Calculated properties

trigonal Al4Li5 (P-3m1)
functional: SevenNet-0 (machine-learned potential)
remark: without LO-TO splitting
top optical phonon: 321 cm⁻¹

trigonal TiZr2N3 (P-3m1), (10-10) slab, film 10.9 angstroms in thickness
functional: DFT-PBE
density of states within about 0.2 eV of the Fermi level: 0.373 states/eV per atom